We ran DFT (PBEsol) on Mg3SnS4 [P4/mmm, #123] and found that its single-crystal elastic constant C33 is 151.6 GPa, its single-crystal elastic constant C44 is 34.51 GPa, its Poisson's ratio from the Hill-averaged bulk and shear moduli is 0.249, its speed of sound (longitudinal, polycrystalline) is 6.090 km s⁻¹, its polycrystalline transverse sound velocity is 3.523 km s⁻¹ and its θ_D from the mean sound velocity is 434.3 K.

We ran DFT (r2SCAN) on Al2BP3 [I-4m2] and found that its single-crystal elastic constant C33 is 207.9 GPa, its single-crystal elastic constant C44 is 77.92 GPa, its Poisson's ratio from the Hill-averaged bulk and shear moduli is 0.242, its Vickers hardness predicted by an empirical model is 10.03 GPa, its speed of sound (longitudinal, polycrystalline) is 8.812 km s⁻¹ and its polycrystalline transverse sound velocity is 5.141 km s⁻¹.

When Sc3LiIn3Si2 [P-62m] is calculated with DFT (PBEsol), the single-crystal elastic constant C33 is 76.57 GPa, the single-crystal elastic constant C44 is 62.88 GPa, the Poisson's ratio from the Hill-averaged bulk and shear moduli is 0.341, the speed of sound (longitudinal, polycrystalline) is 4.626 km s⁻¹, the polycrystalline transverse sound velocity is 2.273 km s⁻¹ and the θ_D from the mean sound velocity is 285.8 K.

When V2C [P-31m, #162] is calculated with DFT (PBEsol), the single-crystal elastic constant C33 is 460.4 GPa, the single-crystal elastic constant C44 is 141.3 GPa, the Poisson's ratio from the Hill-averaged bulk and shear moduli is 0.278, the speed of sound (longitudinal, polycrystalline) is 8.708 km s⁻¹, the polycrystalline transverse sound velocity is 4.829 km s⁻¹ and the θ_D from the mean sound velocity is 728.7 K. Experimentally, VC0.5 (alloy, orthorhombic, Pbcn) has a Debye temperature of 490 K (calorimetric).